| compound | space group | functional | mean distance from Mg to its 12 nearest neighbours [Å] |
|---|---|---|---|
| Pd6MgIn | #65 | r2SCAN | 2.806 |